Relaxed structures from a DFT study of interstitial H in amorphous In-Hf-Zn oxide (In:Hf:Zn = 3:1:2)

They can include metastable forms and reference structures, such as a clean host or a free molecule. Learned potentials proposed many of the starting structures, and made any amorphous part.

A periodic cell (HHf10In30O85Zn20, charge +1), relaxed in HSE06:
146
Lattice="12.2114 0 0 0 12.2114 0 0 0 12.2114" pbc="T T T"
O 6.362 8.62 0.016
O 3.88 10.622 0.224
O 0.869 11.864 0.166
O 3.993 1.539 0.417
O 8.827 5.243 0.37
Zn 5.079 12.113 0.557
Zn 7.46 10.132 0.701
O 7.48 2.725 0.835
In 9.257 7.632 0.803
In 1.919 1.379 0.917
O 9.336 9.79 0.93
Zn 8 0.763 0.991
O 4.113 7.558 1.045
Zn 10.659 2.302 1.051
In 6.068 6.695 1.056
O 11.246 4.434 1.244
In 0.24 7.75 1.181
Zn 4.938 9.33 1.186
O 1.566 6.193 1.341
In 2.01 10.462 1.261
H 12.079 0.435 1.395
Hf 5.478 2.724 1.368
O 2.084 3.388 1.497
O 6.234 4.746 1.729
O 12.111 1.251 1.947
O 6.083 0.829 1.984
Zn 0.621 4.664 2.151
O 7.759 7.306 2.208
In 8.438 4.276 2.262
O 10.834 8.056 2.331
O 6.339 9.854 2.47
O 8.537 11.842 2.572
O 2.274 12.054 2.565
In 2.999 6.956 2.714
O 1.779 8.831 2.729
O 9.729 2.658 2.795
Zn 9.749 10.208 2.846
O 3.72 5.142 3.178
O 4.872 2.821 3.307
O 5.346 7.24 3.556
In 6.751 11.61 3.609
In 2.804 3.418 3.712
O 9.773 5.412 3.713
Zn 9.607 0.849 3.811
Zn 5.573 5.024 3.76
In 0.469 0.422 3.933
Hf 7.017 8.345 3.869
O 10.934 11.382 3.863
O 0.715 4.524 4.066
In 11.024 3.642 4.239
O 7.311 4.03 4.155
In 10.551 7.363 4.23
O 9.044 8.861 4.309
Zn 3.361 12.122 4.354
O 2.125 1.616 4.489
In 6.25 2.162 4.736
O 5.251 0.19 4.785
O 2.406 7.04 4.826
Hf 1.863 9.148 4.835
O 3.642 10.053 4.795
O 7.919 0.869 4.919
O 11.19 1.644 4.978
Zn 4.321 6.902 5.242
O 11.989 8.578 5.187
O 6.846 9.911 5.222
O 1.167 11.045 5.186
In 8.503 5.229 5.422
O 7.411 7.179 5.599
Zn 11.283 10.547 5.584
O 3.11 3.876 5.83
O 5.417 5.418 5.907
O 10.146 3.926 6.131
In 1.545 5.303 6.074
O 9.901 6.931 6.224
In 5.099 10.38 6.28
O 0.57 3.476 6.634
Hf 8.72 8.61 6.638
O 3.322 0.333 6.736
In 2.184 2.129 6.657
O 6 2.544 6.731
O 4.981 8.044 6.672
O 9.379 10.657 6.695
In 8.16 0.118 6.845
O 1.945 8.759 6.887
Hf 11.282 2.165 7.107
Zn 4.553 4.043 7.161
O 0.609 0.882 7.299
In 12.111 8.207 7.339
O 0.1 6.084 7.446
Hf 6.336 6.442 7.427
O 12.039 10.38 7.444
In 1.766 11.235 7.43
O 8.077 5.114 7.461
O 6.342 11.638 7.601
O 9.205 1.704 7.684
In 10.404 5.169 7.835
O 2.754 6.185 7.838
In 4.937 1.045 7.851
O 3.815 10.184 7.952
Hf 3.533 8.094 8.093
O 7.536 8.012 8.173
O 10.143 8.668 8.152
In 7.433 3.213 8.252
O 3.591 2.624 8.453
O 5.781 4.708 8.602
In 10.485 10.878 8.72
O 11.182 3.315 8.753
O 5.239 7.192 9.071
O 6.589 1.551 9.255
In 1.315 6.007 9.357
O 11.28 0.517 9.492
O 0.366 7.868 9.458
O 8.679 11.715 9.474
O 1.772 11.063 9.614
O 10.246 5.842 9.755
O 5.969 9.946 9.917
Hf 6.75 11.831 9.866
O 4.582 0.226 9.988
O 3.121 8.569 10.035
In 9.646 1.622 10.141
O 8.482 3.396 10.069
In 10.469 7.901 10.093
In 3.799 10.535 10.122
Zn 0.252 2.956 10.161
Zn 4.796 5.392 10.167
Hf 6.736 8.108 10.243
Zn 0.862 9.51 10.4
Zn 0.703 0.217 10.488
In 3.861 2.175 10.516
O 11.072 9.964 10.583
O 3.004 5.755 10.846
O 1.749 1.98 10.929
O 0.519 4.826 10.864
O 8.601 8.07 10.97
O 6.369 6.15 11.223
O 10.867 2.876 11.405
O 5.165 3.556 11.511
In 7.253 4.218 11.468
Hf 10.672 4.908 11.574
Zn 2.983 7.573 11.668
Zn 10.176 11.056 11.881
O 6.864 11.747 11.91
O 11.037 7.004 12.025
O 9.656 0.654 12.14
Zn 2.068 4.699 12.187
O 1.446 8.879 12.182

A periodic cell (HHf10In30O85Zn20, charge +1), relaxed in r2SCAN:
146
Lattice="12.2114 0 0 0 12.2114 0 0 0 12.2114" pbc="T T T"
O 9.662 0.592 0.014
O 6.318 8.629 0.011
O 1.281 8.778 0.061
O 3.789 10.614 0.282
O 0.685 11.874 0.262
O 4.024 1.475 0.424
O 8.851 5.208 0.382
Zn 7.399 10.123 0.644
Zn 5.045 12.052 0.669
In 9.221 7.653 0.771
In 1.896 1.337 0.945
O 7.478 2.691 0.859
O 9.252 9.803 0.919
In 6.044 6.69 1.042
Zn 7.979 0.723 1.062
Zn 10.73 1.913 1.086
O 1.868 6.226 1.112
In 0.139 7.274 1.132
O 4.145 7.579 1.082
O 11.516 5.119 1.167
Zn 4.89 9.348 1.232
In 1.803 10.38 1.324
Hf 5.46 2.702 1.365
O 2.359 3.4 1.426
O 6.203 4.736 1.734
H 11.654 11.547 1.739
O 6.134 0.784 2.042
Zn 0.542 4.006 1.968
O 0.165 1.945 2.14
O 7.749 7.285 2.21
In 8.448 4.279 2.272
O 10.837 8.027 2.279
O 6.35 9.887 2.479
O 2.32 12.041 2.532
O 11.565 11.191 2.645
O 9.82 2.728 2.744
In 2.973 6.957 2.726
O 8.696 11.873 2.737
O 1.876 8.826 2.821
Zn 9.841 10.167 2.786
O 4.83 2.794 3.286
O 3.741 5.221 3.418
O 5.343 7.296 3.602
In 2.803 3.438 3.705
O 9.815 5.374 3.733
In 6.813 11.604 3.679
In 0.501 0.493 3.762
Zn 9.463 1.089 3.841
Zn 5.615 5.075 3.777
Hf 7.016 8.356 3.845
O 0.79 4.524 3.899
O 7.292 4.024 4.149
In 10.559 7.352 4.194
In 11.161 3.59 4.327
O 9.088 8.922 4.26
Zn 3.404 12.16 4.277
O 2.183 1.589 4.501
O 5.253 0.176 4.824
In 6.165 2.184 4.766
Hf 1.785 9.197 4.845
O 11.078 1.401 4.945
O 2.318 7.079 4.87
O 3.504 10.209 4.908
O 7.867 0.944 4.979
O 0.828 11.05 5.071
Zn 4.25 6.877 5.249
O 11.922 8.61 5.234
O 6.873 9.909 5.268
In 8.51 5.217 5.409
O 7.426 7.193 5.563
Zn 11.309 10.598 5.793
O 3.073 3.859 5.888
O 5.407 5.431 5.925
In 1.53 5.314 5.989
O 10.07 3.832 6.125
O 9.891 6.931 6.216
O 0.42 3.39 6.331
In 5.074 10.383 6.317
In 2.143 2.104 6.642
Hf 8.716 8.635 6.58
O 9.488 10.745 6.576
O 4.938 8.07 6.654
O 3.291 0.313 6.792
O 5.954 2.566 6.768
In 8.153 0.136 6.888
O 1.938 8.817 6.915
Hf 11.242 2.103 7.138
Zn 4.505 4.079 7.215
In 12.121 8.174 7.35
O 0.598 0.872 7.367
O 0.098 6.019 7.404
Hf 6.336 6.472 7.409
O 8.078 5.133 7.461
O 12.107 10.372 7.605
In 1.82 11.207 7.579
O 6.334 11.645 7.625
O 9.199 1.718 7.732
In 10.395 5.132 7.805
O 2.757 6.194 7.784
In 4.903 1.058 7.889
O 3.815 10.18 8.044
Hf 3.515 8.092 8.132
O 7.521 8.072 8.119
O 10.119 8.736 8.096
In 7.424 3.233 8.267
O 3.547 2.65 8.489
O 5.796 4.722 8.608
O 11.278 3.296 8.743
In 10.489 10.91 8.776
O 5.235 7.2 9.047
O 6.578 1.582 9.301
In 1.343 5.96 9.331
O 0.344 7.82 9.433
O 8.655 11.738 9.457
O 11.267 0.561 9.556
O 10.221 5.82 9.717
O 1.755 11.022 9.751
O 5.946 9.966 9.944
Hf 6.714 11.851 9.895
O 4.561 0.207 9.979
In 10.404 7.911 10.008
O 8.532 3.414 10.086
O 3.085 8.502 10.107
In 9.628 1.631 10.226
Zn 0.256 2.91 10.221
Zn 4.812 5.378 10.161
Hf 6.694 8.125 10.238
In 3.78 10.491 10.248
Zn 0.85 9.41 10.472
Zn 0.657 0.164 10.582
In 3.845 2.16 10.552
O 11.062 9.955 10.585
O 0.53 4.793 10.84
O 3.03 5.705 10.758
O 8.551 8.12 10.919
O 1.731 1.92 10.978
O 6.382 6.147 11.211
O 5.171 3.547 11.533
In 7.256 4.205 11.491
Hf 10.685 4.935 11.546
O 10.89 2.895 11.587
Zn 2.864 7.489 11.786
O 10.911 7.085 11.87
Zn 10.236 10.995 11.932
O 6.841 11.776 11.937
Zn 2.162 4.667 12.149

A periodic cell (HHf10In30O85Zn20, charge +1), relaxed in HSE06:
146
Lattice="12.2114 0 0 0 12.2114 0 0 0 12.2114" pbc="T T T"
O 1.304 8.786 0.078
O 3.808 10.605 0.274
O 0.704 11.861 0.3
O 4.007 1.476 0.417
O 8.864 5.171 0.389
Zn 7.402 10.124 0.631
Zn 5.059 12.062 0.61
In 9.243 7.705 0.781
O 7.452 2.709 0.868
O 9.264 9.838 0.91
Zn 7.968 0.742 1.027
In 1.893 1.347 0.96
In 6.072 6.688 1.017
Zn 10.725 1.911 1.079
O 1.878 6.245 1.146
In 0.159 7.293 1.135
O 4.174 7.56 1.08
O 11.563 5.14 1.191
Zn 4.907 9.332 1.218
In 1.86 10.388 1.324
Hf 5.441 2.702 1.367
O 2.38 3.404 1.442
O 6.198 4.751 1.744
H 11.686 11.541 1.763
O 6.109 0.792 2.009
Zn 0.58 4.015 2.001
O 0.165 1.959 2.131
O 7.751 7.307 2.179
In 8.414 4.278 2.271
O 10.86 8.023 2.278
O 6.357 9.898 2.458
O 2.308 12.055 2.541
O 9.791 2.735 2.732
In 3.007 6.971 2.734
O 11.492 11.28 2.681
O 8.644 11.912 2.728
O 1.928 8.848 2.826
Zn 9.794 10.226 2.783
O 4.851 2.819 3.303
O 3.723 5.227 3.447
O 5.33 7.311 3.604
In 2.818 3.437 3.745
O 9.793 5.389 3.717
In 6.779 11.613 3.667
In 0.499 0.512 3.765
Zn 5.608 5.058 3.775
Hf 7.007 8.362 3.836
Zn 9.43 1.106 3.857
O 0.766 4.471 3.957
O 7.31 4.02 4.162
In 10.544 7.371 4.181
O 9.074 8.927 4.236
In 11.098 3.621 4.258
Zn 3.383 12.166 4.298
O 2.163 1.603 4.525
O 5.238 0.208 4.79
In 6.183 2.175 4.774
O 11.084 1.466 4.923
O 2.307 7.076 4.875
Hf 1.78 9.195 4.852
O 3.492 10.219 4.934
O 7.859 0.915 5.019
O 0.817 11.048 5.053
O 11.925 8.59 5.24
O 6.829 9.914 5.223
Zn 4.244 6.862 5.252
In 8.521 5.231 5.41
O 7.426 7.197 5.557
Zn 11.315 10.566 5.793
O 3.06 3.858 5.905
O 5.414 5.428 5.92
In 1.522 5.311 6.021
O 10.122 3.866 6.111
O 9.886 6.926 6.182
In 5.064 10.354 6.314
O 0.468 3.428 6.495
O 9.485 10.695 6.53
Hf 8.734 8.614 6.579
In 2.128 2.104 6.678
O 4.937 8.059 6.66
O 3.253 0.323 6.822
O 5.93 2.566 6.759
In 8.165 0.082 6.934
O 1.932 8.814 6.92
Hf 11.237 2.123 7.075
Zn 4.512 4.065 7.201
O 0.548 0.858 7.361
O 8.091 5.107 7.447
O 0.083 6.024 7.428
Hf 6.339 6.465 7.401
In 12.133 8.165 7.359
O 12.105 10.358 7.61
In 1.802 11.207 7.594
O 6.288 11.636 7.576
O 9.212 1.704 7.699
In 10.405 5.102 7.835
O 2.74 6.207 7.798
In 4.896 1.047 7.875
O 3.799 10.176 8.037
O 7.536 8.046 8.119
Hf 3.518 8.096 8.134
O 10.137 8.697 8.093
In 7.4 3.217 8.247
O 3.553 2.627 8.505
O 5.797 4.72 8.591
O 11.189 3.202 8.801
In 10.496 10.873 8.785
O 5.244 7.194 9.043
O 6.585 1.541 9.24
O 8.596 11.604 9.256
In 1.355 5.989 9.35
O 0.345 7.822 9.445
O 11.231 0.459 9.666
O 10.242 5.803 9.735
O 1.759 11.014 9.758
O 5.938 9.947 9.927
Hf 6.721 11.824 9.851
O 4.57 0.193 9.982
In 10.402 7.892 10.01
O 8.475 3.393 10.063
O 3.097 8.504 10.106
In 9.737 1.757 10.169
Zn 0.287 2.945 10.228
Zn 4.824 5.377 10.157
Hf 6.709 8.117 10.225
In 3.784 10.485 10.231
Zn 0.836 9.411 10.492
Zn 0.679 0.155 10.615
In 3.848 2.136 10.552
O 11.046 9.924 10.594
O 0.551 4.808 10.835
O 3.042 5.719 10.767
O 8.56 8.104 10.93
O 1.734 1.912 10.984
O 6.402 6.129 11.204
O 5.177 3.527 11.522
In 7.263 4.193 11.495
O 10.915 2.936 11.605
Hf 10.71 4.968 11.596
Zn 2.886 7.501 11.791
O 10.917 7.101 11.888
Zn 10.245 11.044 11.908
O 6.863 11.769 11.896
O 9.646 0.637 12.179
Zn 2.182 4.697 12.172
O 6.328 8.624 12.201

A periodic cell (HHf10In30O85Zn20, charge +1), relaxed in r2SCAN:
146
Lattice="12.2114 0 0 0 12.2114 0 0 0 12.2114" pbc="T T T"
O 6.373 8.649 0.047
O 0.989 11.943 0.116
O 3.871 10.652 0.155
O 3.952 1.527 0.391
O 8.803 5.298 0.453
Zn 5.046 12.123 0.571
In 9.217 7.581 0.784
Zn 7.404 10.167 0.824
O 7.416 2.699 0.86
O 9.267 9.726 0.884
Zn 7.974 0.769 0.996
In 1.827 1.437 1.009
Zn 10.738 1.89 1.052
O 4.054 7.608 1.058
In 6.004 6.757 1.154
In 0.222 7.719 1.185
Zn 4.894 9.369 1.155
In 1.986 10.495 1.238
O 11.277 4.723 1.304
O 1.577 6.179 1.348
Hf 5.393 2.704 1.391
O 2.283 3.467 1.49
O 6.166 4.739 1.69
O 6.003 0.822 2.026
Zn 0.683 4.547 2.149
O 0.081 1.75 2.188
O 7.747 7.309 2.245
In 8.459 4.195 2.267
O 10.801 8.093 2.331
O 6.24 9.838 2.51
O 8.457 11.752 2.52
O 2.313 12.039 2.601
O 9.699 2.528 2.728
In 2.958 6.962 2.728
O 1.74 8.845 2.726
Zn 9.78 10.106 2.779
O 4.864 2.838 3.352
O 3.68 5.189 3.384
O 5.358 7.19 3.541
In 6.675 11.622 3.606
Zn 9.601 0.747 3.733
Zn 5.578 5.001 3.744
O 9.771 5.292 3.708
In 0.472 0.413 3.8
In 2.79 3.389 3.764
O 10.891 11.358 3.777
Hf 7.017 8.331 3.89
In 11.031 3.509 4.138
O 7.292 3.992 4.149
O 0.712 4.466 4.113
In 10.564 7.271 4.196
O 9.034 8.769 4.303
Zn 3.351 12.141 4.43
O 2.119 1.592 4.569
In 6.256 2.19 4.814
Hf 1.842 9.17 4.802
O 3.623 10.086 4.79
O 5.26 0.245 4.897
O 7.953 0.893 4.884
O 2.348 7.073 4.862
O 11.223 1.563 4.995
Zn 4.259 6.764 5.216
O 11.97 8.542 5.181
O 6.848 9.959 5.202
O 1.08 11.042 5.16
In 8.501 5.153 5.435
Zn 11.234 10.508 5.524
O 7.367 7.144 5.605
O 3.082 3.846 5.882
O 5.419 5.341 5.925
In 1.505 5.275 6.083
O 10.092 3.747 6.151
O 9.887 6.754 6.161
In 5.114 10.26 6.28
O 4.919 7.987 6.627
Hf 8.77 8.48 6.639
O 9.381 10.45 6.567
O 3.258 0.264 6.692
In 2.159 2.103 6.735
In 8.195 12.142 6.681
O 6.077 2.468 6.886
O 0.573 3.472 6.878
O 1.96 8.859 6.902
Hf 11.287 2.037 7.036
Zn 4.498 4.035 7.19
In 12.146 8.195 7.333
O 0.064 6.057 7.434
Hf 6.295 6.473 7.412
O 12.002 10.381 7.43
In 1.748 11.161 7.398
O 8.031 5.098 7.484
O 0.625 0.861 7.557
O 9.828 0.717 7.7
O 6.441 11.632 7.675
In 4.907 0.897 7.753
In 10.381 5.078 7.834
O 2.729 6.186 7.836
O 3.921 10.174 7.969
Hf 3.501 8.078 8.127
O 10.179 8.515 8.092
O 7.515 8.002 8.162
O 3.652 2.547 8.416
In 7.259 3.371 8.467
O 5.659 4.735 8.647
In 10.476 10.977 8.645
O 10.872 3.059 8.811
O 5.226 7.212 9.061
O 7.54 1.422 9.332
In 1.242 5.958 9.353
O 0.461 7.888 9.429
O 1.887 11.052 9.571
O 10.453 5.812 9.736
O 8.747 11.057 9.83
O 4.807 0.354 9.883
O 5.982 9.942 9.948
Hf 6.928 11.744 9.908
O 11.331 0.502 10.03
In 10.516 7.903 10.065
O 3.164 8.611 10.05
In 3.914 10.577 10.112
In 9.511 1.867 10.172
Zn 0.119 2.925 10.156
O 8.461 3.773 10.155
Zn 4.73 5.452 10.217
Hf 6.736 8.1 10.273
Zn 0.882 9.546 10.399
Zn 1.069 0.284 10.457
In 3.833 2.205 10.513
O 11.138 9.948 10.493
O 2.948 5.801 10.836
O 1.738 2.092 10.877
O 0.508 4.744 10.879
O 8.603 7.942 10.925
H 11.12 0.291 10.96
O 6.256 6.225 11.284
O 5.139 3.569 11.482
O 10.812 2.891 11.562
In 7.168 4.339 11.623
Zn 9.826 10.858 11.629
Hf 10.663 4.931 11.66
Zn 2.936 7.61 11.666
O 11.035 7.053 11.991
O 6.832 11.762 11.952
O 9.616 0.591 12.094
Zn 2.071 4.708 12.171
O 1.426 8.891 12.181

A periodic cell (HHf10In30O85Zn20, charge +1), relaxed in HSE06:
146
Lattice="12.2114 0 0 0 12.2114 0 0 0 12.2114" pbc="T T T"
O 6.367 8.642 0.036
O 1.024 11.938 0.119
O 3.876 10.645 0.156
O 3.949 1.531 0.387
O 8.816 5.286 0.47
Zn 5.048 12.129 0.543
In 9.225 7.601 0.79
Zn 7.399 10.157 0.809
O 7.419 2.71 0.874
O 9.269 9.742 0.891
Zn 7.971 0.769 0.984
In 1.838 1.429 1.019
Zn 10.746 1.91 1.052
In 6.013 6.757 1.144
O 4.065 7.593 1.068
In 0.226 7.715 1.186
Zn 4.894 9.357 1.152
In 1.998 10.494 1.24
O 11.318 4.739 1.296
Hf 5.396 2.706 1.387
O 1.582 6.19 1.362
O 2.28 3.46 1.5
O 6.162 4.748 1.684
O 5.992 0.826 2.01
O 0.089 1.713 2.171
Zn 0.706 4.556 2.178
O 7.741 7.329 2.225
In 8.464 4.192 2.276
O 10.812 8.071 2.33
O 6.246 9.847 2.497
O 8.444 11.779 2.529
O 2.302 12.031 2.606
O 9.719 2.551 2.735
In 2.964 6.965 2.734
O 1.76 8.85 2.728
Zn 9.76 10.144 2.784
O 4.879 2.853 3.354
O 3.669 5.196 3.405
O 5.363 7.189 3.544
In 6.657 11.631 3.59
Zn 9.593 0.77 3.745
Zn 5.579 4.997 3.734
O 9.768 5.296 3.712
In 0.47 0.421 3.805
In 2.805 3.389 3.779
O 10.881 11.377 3.794
Hf 7.013 8.337 3.887
O 0.704 4.461 4.135
In 11.026 3.528 4.161
O 7.305 3.988 4.151
In 10.549 7.282 4.194
O 9.025 8.771 4.296
Zn 3.345 12.138 4.431
O 2.122 1.6 4.569
In 6.261 2.191 4.819
Hf 1.833 9.168 4.806
O 3.611 10.088 4.801
O 5.256 0.265 4.871
O 7.944 0.891 4.898
O 2.346 7.08 4.863
O 11.238 1.589 4.992
Zn 4.255 6.75 5.214
O 11.965 8.532 5.189
O 6.812 9.972 5.173
O 1.07 11.041 5.159
In 8.504 5.149 5.437
Zn 11.229 10.502 5.529
O 7.368 7.147 5.608
O 3.066 3.844 5.893
O 5.419 5.333 5.923
In 1.494 5.262 6.099
O 9.885 6.736 6.144
O 10.104 3.759 6.16
In 5.102 10.239 6.271
O 4.916 7.974 6.629
O 9.362 10.417 6.578
O 3.249 0.259 6.703
In 2.155 2.097 6.735
Hf 8.78 8.45 6.652
In 8.196 12.114 6.669
O 6.063 2.46 6.885
O 0.581 3.465 6.908
O 1.956 8.872 6.912
Hf 11.283 2.037 7.037
Zn 4.503 4.016 7.183
In 12.155 8.193 7.34
O 0.064 6.056 7.438
Hf 6.292 6.463 7.407
O 11.991 10.376 7.437
In 1.729 11.166 7.396
O 0.625 0.86 7.545
O 8.024 5.077 7.471
O 9.845 0.681 7.647
In 4.899 0.886 7.747
O 6.442 11.643 7.665
In 10.386 5.076 7.843
O 2.715 6.199 7.844
O 3.942 10.164 7.968
Hf 3.505 8.083 8.13
O 10.193 8.471 8.085
O 7.525 7.974 8.172
O 3.658 2.525 8.418
In 7.242 3.366 8.464
O 5.653 4.732 8.639
In 10.48 10.996 8.645
O 10.847 3.05 8.809
O 5.23 7.212 9.062
O 7.572 1.415 9.31
In 1.25 5.969 9.356
O 0.459 7.881 9.432
O 1.896 11.05 9.563
O 10.438 5.811 9.74
O 8.749 11.046 9.811
O 4.813 0.348 9.878
O 5.992 9.941 9.946
Hf 6.935 11.744 9.889
O 11.326 0.523 10.033
In 10.51 7.902 10.062
O 3.171 8.614 10.054
In 3.922 10.572 10.102
In 9.497 1.9 10.19
Zn 0.112 2.92 10.159
O 8.412 3.766 10.15
Zn 4.737 5.456 10.218
Hf 6.744 8.096 10.27
Zn 0.883 9.541 10.401
Zn 1.063 0.273 10.466
In 3.834 2.195 10.511
O 11.136 9.949 10.473
O 2.949 5.803 10.841
O 1.747 2.086 10.865
O 0.51 4.747 10.857
O 8.61 7.952 10.94
H 11.087 0.336 10.958
O 6.268 6.218 11.285
O 5.151 3.549 11.477
O 10.799 2.914 11.561
In 7.174 4.342 11.64
Zn 9.824 10.86 11.614
Hf 10.682 4.954 11.676
Zn 2.94 7.612 11.673
O 6.84 11.762 11.937
O 11.033 7.072 11.993
O 9.619 0.604 12.078
Zn 2.058 4.712 12.175
O 1.421 8.891 12.195

A periodic cell (HHf10In30O85Zn20, charge -1), relaxed in r2SCAN:
146
Lattice="12.2114 0 0 0 12.2114 0 0 0 12.2114" pbc="T T T"
Zn 2.035 4.664 0.009
O 1.31 8.709 0.021
O 0.531 11.649 0.111
O 3.785 10.597 0.216
O 3.955 1.458 0.371
O 8.908 5.095 0.389
Zn 5.032 12.053 0.576
Zn 7.59 10.165 0.654
O 7.399 2.613 0.755
In 9.332 7.692 0.803
In 1.798 1.208 0.852
O 9.46 9.83 0.943
Zn 7.974 0.715 1.007
Zn 10.598 1.84 1.018
In 6.131 6.692 1.044
O 4.246 7.622 1.039
O 11.71 4.994 1.105
O 1.986 6.253 1.147
Zn 4.997 9.396 1.134
In 0.21 7.186 1.153
Hf 5.425 2.67 1.318
In 1.832 10.303 1.256
O 2.196 3.283 1.379
O 6.256 4.703 1.697
O 6.031 0.766 1.988
O 0.055 1.629 1.987
Zn 0.365 3.659 2.166
O 7.815 7.316 2.163
In 8.446 4.178 2.29
O 10.933 7.957 2.301
O 6.384 9.828 2.467
O 2.18 11.963 2.466
O 9.673 2.521 2.626
O 8.539 11.818 2.576
In 3.137 7.018 2.724
O 1.888 8.808 2.81
Zn 9.784 10.186 2.866
O 3.722 5.147 3.239
O 4.841 2.785 3.259
O 5.441 7.185 3.55
In 2.797 3.376 3.59
In 6.744 11.587 3.616
Zn 5.575 4.996 3.747
O 9.679 5.355 3.666
H 0.599 5.704 3.713
In 0.443 0.47 3.791
Zn 9.591 0.891 3.817
Hf 7.099 8.332 3.839
O 10.971 11.368 3.806
O 7.244 3.97 4.175
In 10.696 7.266 4.23
O 9.117 8.803 4.279
O 2.176 1.567 4.444
In 11.315 3.703 4.371
Zn 3.303 12.064 4.443
O 0.152 5.867 4.554
In 6.198 2.13 4.735
O 5.231 0.165 4.797
Hf 1.884 9.164 4.847
O 3.689 10.054 4.837
O 7.899 0.858 4.922
O 2.571 7.117 4.862
O 11.111 1.535 5.037
O 12.009 8.694 5.213
O 6.913 9.884 5.228
O 1.246 11.123 5.165
Zn 4.442 6.966 5.265
In 8.508 5.188 5.392
O 7.433 7.171 5.592
Zn 11.332 10.616 5.562
O 3.095 3.907 5.797
O 5.429 5.431 5.955
O 10.118 3.9 6.124
In 1.635 5.436 6.119
O 9.941 6.916 6.233
O 0.484 3.488 6.277
In 5.149 10.353 6.311
In 2.162 2.166 6.578
Hf 8.752 8.601 6.587
O 3.316 0.36 6.726
O 5.965 2.56 6.736
O 5.045 8.095 6.722
O 9.395 10.66 6.658
In 8.168 0.112 6.856
O 1.974 8.753 6.924
Hf 11.247 2.134 7.093
Zn 4.532 4.077 7.182
In 12.139 8.228 7.333
O 0.657 0.967 7.38
O 12.05 10.444 7.431
In 1.787 11.252 7.443
O 8.092 5.119 7.457
O 0.154 6.07 7.514
Hf 6.383 6.439 7.453
O 6.325 11.652 7.597
O 9.188 1.74 7.679
In 10.436 5.181 7.799
O 2.836 6.186 7.828
In 4.908 1.066 7.861
O 3.811 10.197 7.985
Hf 3.568 8.106 8.141
O 10.166 8.685 8.114
In 7.448 3.209 8.24
O 7.577 8.031 8.162
O 3.548 2.674 8.452
O 5.814 4.694 8.625
O 11.298 3.339 8.695
In 10.458 10.866 8.713
O 5.274 7.176 9.085
O 6.566 1.571 9.276
O 11.238 0.554 9.426
In 1.369 5.997 9.372
O 0.39 7.859 9.441
O 8.628 11.752 9.371
O 1.751 11.001 9.634
O 10.238 5.803 9.742
O 5.954 9.945 9.888
Hf 6.715 11.836 9.862
O 4.549 0.215 9.952
In 10.465 7.894 10.036
O 8.525 3.376 10.064
O 3.142 8.501 10.101
In 9.603 1.573 10.182
Zn 0.244 2.887 10.165
Zn 4.818 5.36 10.186
Hf 6.755 8.124 10.243
In 3.772 10.504 10.171
Zn 0.628 0.132 10.426
In 3.805 2.169 10.52
Zn 0.851 9.444 10.475
O 11.085 9.958 10.53
O 0.556 4.748 10.803
O 3.028 5.685 10.799
O 1.687 1.814 10.909
O 8.614 8.105 10.949
O 6.427 6.141 11.217
O 10.893 2.842 11.525
O 5.137 3.549 11.499
In 7.271 4.183 11.481
Hf 10.71 4.881 11.558
Zn 2.919 7.465 11.781
O 10.971 7.029 11.895
O 6.835 11.732 11.899
O 9.638 0.518 12.111
Zn 10.673 11.053 12.088
O 6.443 8.68 12.21
